First-principles data

| crystal | symmetry | system | theory | calculated minimum vertical band gap [eV] |
|---|---|---|---|---|
| barium zincate | Pnma, No. 62 | - | HISS+SOC | 4.661 |
| Sr2CaBN3 | P4/mmm, No. 123 | (110) surface, 7.8 Å film | DFT-PBEsol | 1.101 |